According to DFT-LDA, the (101) surface of CuO (space group P42/mmc) (15.1 Å film) has a D(E) averaged from about 0.2 eV below to about 0.2 eV above EF of 0.596 states/eV per atom.